Simulation summary

4H-SiC, Ge substitutional on Si neighboring a vanadium substitutional on Si, 4H polytype, charge 0, spin 1/2, on the hexagonal site of Si and the quasi-cubic site of Si, about Cs symmetry, nucleus: Si with 4 C at 1.87 to 1.89 Å, 3.05 Å from the atom with the most spin, mean of 2 alike | PBEsol on HSE06 geometries (remark: the isotropic part lacks core polarization) | ²⁹Si a$_{iso}$: -37.8 MHz | axial component b of the ²⁹Si hyperfine tensor (A∥ = a + 2b): -1.53 MHz
diamond cubic Si (No. 227), $\mathrm{B_{Si}}$-$\mathrm{Te_{Si}}$, charge 0, spin 1/2, about Cs symmetry, nucleus: Si with 3 Si at 2.34 Å and 1 Te at 2.64 Å, 4.21 Å from the atom with the most spin | PBEsol on HSE06 geometries (remark: the cell is far too small for this state; sensitive to the k-mesh; the isotropic part lacks core polarization) | ²⁹Si a$_{iso}$: -4.60 MHz | axial component b of the ²⁹Si hyperfine tensor (A∥ = a + 2b): -5.92 MHz